Calculated properties

We ran transition-state theory on optB88-vdW//r2SCAN+rVV10 on the reaction Mo(C6H6)2 → C12H11Mo* + H* (by C-H scission) at a full inhibitor layer of (dimethylamino)trimethylsilane (bound by SiMe3(NMe2) → SiC5H14N* + ½ H2; 2.0 per nm²) on bare Mo(110) surface (1.54 nm² cell, gas at 10 Pa) (remark: not checked against measurements; a structure isn't fully relaxed; an unconfirmed saddle; the inhibitors move aside, over an unknown barrier; with estimated vibrations) and found that its log10 of the reactive sticking probability at 250 °C is -7.8.